Calculated properties

TaIrZn (P-62m, hexagonal)
functional: r²SCAN
resistivity × MFP, worst axis: 20.3 ×10⁻¹⁶ Ω m²

La₄Rh₇As₆ (Im-3m, cubic)
functional: r²SCAN
V/N: 18.9 Å3/atom